DFT results

WMo3S6Se2 (Cm), at 3 GPa by HSE06@PBE → calculated band gap 1.15 eV
TaC (F-43m) by DFT (r2SCAN) → density of states within about 0.2 eV of the Fermi level 0.321 states/eV per atom, mean Fermi velocity 7.577 10⁵ m/s
monoclinic zirconium(IV) silicate (ZrSiO4) (No. 3) by BLYP (remark: doubtful: it includes the strain energy of another functional's geometry) → energy of formation -3.14 eV per atom [lab value: ZrSiO4 (tetragonal, I41/amd): formation enthalpy -1990 kJ/mol]
B2 caesium fluoride by vdW-DF-cx → calculated smallest direct gap 6.149 eV